{"compound": "rhombohedral Y4Rh9Si5", "space_group": "#166", "system": "DFT-r2SCAN optimised crystal structure", "method": "DFT (r2SCAN)", "product ρλ of resistivity and mean free path (constant mean free path, along a) [×10⁻¹⁶ Ω m²]": 30.8, "product ρλ of resistivity and mean free path (constant mean free path, along c) [×10⁻¹⁶ Ω m²]": 11.8, "product ρλ of resistivity and mean free path (constant mean free path, from the conductivity's mean over directions) [×10⁻¹⁶ Ω m²]": 20.0}
{"compound": "orthorhombic V3CAs", "space_group": "#63", "system": "crystal structure from r2SCAN, cell edges a, c, b in order of increasing length", "method": "LAK", "product ρλ of resistivity and mean free path (constant mean free path, along a) [×10⁻¹⁶ Ω m²]": 11.0, "product ρλ of resistivity and mean free path (constant mean free path, along b) [×10⁻¹⁶ Ω m²]": 17.7, "product ρλ of resistivity and mean free path (constant mean free path, along c) [×10⁻¹⁶ Ω m²]": 11.0, "product ρλ of resistivity and mean free path (constant mean free path, from the conductivity's mean over directions) [×10⁻¹⁶ Ω m²]": 12.6}
{"compound": "orthorhombic MgNiGe", "space_group": "#62", "method": "r2SCAN with spin–orbit coupling", "remark": "not checked against measurements", "product ρλ of resistivity and mean free path (constant mean free path, along a) [×10⁻¹⁶ Ω m²]": 21.6, "product ρλ of resistivity and mean free path (constant mean free path, along b) [×10⁻¹⁶ Ω m²]": 9.93, "product ρλ of resistivity and mean free path (constant mean free path, along c) [×10⁻¹⁶ Ω m²]": 15.2, "product ρλ of resistivity and mean free path (constant mean free path, averaged over directions) [×10⁻¹⁶ Ω m²]": 14.1}
{"compound": "tetragonal Ir2ZnB2", "space_group": "#139", "system": "DFT-r2SCAN optimised crystal structure", "method": "DFT (r2SCAN)", "product ρλ of resistivity and mean free path (constant mean free path, along a) [×10⁻¹⁶ Ω m²]": 26.6, "product ρλ of resistivity and mean free path (constant mean free path, along c) [×10⁻¹⁶ Ω m²]": 134, "product ρλ of resistivity and mean free path (constant mean free path, from the conductivity's mean over directions) [×10⁻¹⁶ Ω m²]": 36.3}
{"compound": "CaF2-type nickel disilicide", "method": "DFT (PBEsol)", "remark": "not checked against measurements", "product ρλ of resistivity and mean free path (constant mean free path) [×10⁻¹⁶ Ω m²]": 12.9}
{"compound": "YNi3Ga2", "space_group": "P6/mmm", "system": "r2SCAN structure", "method": "hybrid DFT (HSE06)", "product ρλ of resistivity and mean free path (constant mean free path, along a) [×10⁻¹⁶ Ω m²]": 40.6, "product ρλ of resistivity and mean free path (constant mean free path, along c) [×10⁻¹⁶ Ω m²]": 6.69, "product ρλ of resistivity and mean free path (constant mean free path, from the conductivity's mean over directions) [×10⁻¹⁶ Ω m²]": 15.1}
{"compound": "hexagonal YAuIn", "space_group": "#189", "system": "DFT-r2SCAN optimised crystal structure", "method": "DFT (PBEsol)", "product ρλ of resistivity and mean free path (constant mean free path, along a) [×10⁻¹⁶ Ω m²]": 62.6, "product ρλ of resistivity and mean free path (constant mean free path, along c) [×10⁻¹⁶ Ω m²]": 10.8, "product ρλ of resistivity and mean free path (constant mean free path, from the conductivity's mean over directions) [×10⁻¹⁶ Ω m²]": 24.0}
{"compound": "cubic OsAl", "space_group": "#221", "system": "DFT-r2SCAN optimised crystal structure", "method": "hybrid DFT (HSE06)", "product ρλ of resistivity and mean free path (constant mean free path) [×10⁻¹⁶ Ω m²]": 5.63}